Computed values

Q: What does r²SCAN give for tetragonal Y2RuAuC (P4/mmm) (remark: metallic, and in good metals electrons carry most of the heat)?
A: The B/G is 2.11, the longitudinal wave velocity is 4.92 km s⁻¹, the transverse sound velocity is 2.65 km s⁻¹, the average sound velocity is 2.96 km s⁻¹, the Debye temperature is 329 K and the minimum lattice thermal conductivity κ_min is 0.80 W/mK.